According to r²SCAN, tetragonal PrW4C4 in I4/m (remark: 4f moments left out) has a net magnetization of 0.00 μB/atom.
According to HSE, rhombohedral LiAl2SbO6 in R3 has a net magnetization of 0.00 μB/atom.
According to r²SCAN, cadmium metagermanate ilmenite has a net magnetization of 0.00 μB/atom.
At the r2SCAN+rVV10 level, AsSeI in P3m1 shows a net magnetization of 0.00 μB/atom.
According to r²SCAN, cubic Ba2HfTiO6 in Fm-3m has a net magnetization of 0.00 μB/atom.
At the r2SCAN+rVV10 level, monoclinic Na5Li2P5O16 in Cc shows a net magnetization of 0.00 μB/atom.
At the r²SCAN level, Li2TeO4 in P4122 shows a net magnetization of 0.00 μB/atom.
According to r²SCAN, tetragonal Nb5Se4 in I4/m has a net magnetization of 0.00 μB/atom.
According to rev-vdW-DF2, SnNCl in Pmmn has a net magnetization of 0.00 μB/atom.
According to GGA-PBE, tetragonal CaIrIn5 in P4/mmm has a net magnetization of 0.00 μB/atom.
According to r²SCAN, orthorhombic TcP3 in Pnma has a net magnetization of 0.00 μB/atom.
At the GGA-PBEsol level, tetragonal Ca2MgNi3N3 in P42/mmc shows a net magnetization of 0.00 μB/atom.
According to r²SCAN, tetragonal CuZn2AlS4 in I-42m has a net magnetization of 0.00 μB/atom.
At the HSE level, chalcopyrite BeGeAs2 shows a net magnetization of 0.00 μB/atom.
According to r²SCAN, tetragonal SrCu2Sb2 in P4/nmm has a net magnetization of 0.00 μB/atom.
At the r2SCAN+rVV10 level, NaCdBr3 in R3c shows a net magnetization of 0.00 μB/atom.
According to GGA-PBEsol, hexagonal La2Ni2I in P-6m2 has a net magnetization of 0.00 μB/atom.
At the r2SCAN+rVV10 level, tetragonal Nd2SbTe3 in P4mm (remark: 4f moments left out) shows a net magnetization of 0.00 μB/atom.
At the r²SCAN level, orthorhombic RbCuH2 in Immm shows a net magnetization of 0.00 μB/atom.
According to GGA-PBE, rhombohedral NaGeP in R3m has a net magnetization of 0.00 μB/atom.
At the r²SCAN level, trigonal NaAl2Ge2 in P-3m1 shows a net magnetization of 0.00 μB/atom.
According to r²SCAN, orthorhombic copper disulphide in Pnnm has a net magnetization of 0.00 μB/atom.
According to r²SCAN, tetragonal La4Th in I4/m has a net magnetization of 0.00 μB/atom.
According to r²SCAN, α-Rh2As has a net magnetization of 0.00 μB/atom.
According to r²SCAN, tetragonal niobium dioxide fluoride in P4/mmm has a net magnetization of 0.00 μB/atom.
According to r²SCAN, trigonal CsYMo2O8 in P-3m1 has a net magnetization of 0.00 μB/atom.
According to r²SCAN, orthorhombic Cs2CaSnO4 in Cmc21 has a net magnetization of 0.00 μB/atom.
At the r²SCAN level, orthorhombic MgMoB4 in Cmmm shows a net magnetization of 0.00 μB/atom.
According to vdW-DF-cx, orthorhombic K2InBr3 in Immm has a net magnetization of 0.00 μB/atom.
According to rev-vdW-DF2, monoclinic TaI2ClF6 in C2/c has a net magnetization of 0.00 μB/atom.
According to r2SCAN+rVV10, orthorhombic manganese(III) oxide hydroxide in Pmn21 has a net magnetization of 0.00 μB/atom.
According to r²SCAN, cubic LuYCd2 in Fm-3m has a net magnetization of 0.00 μB/atom.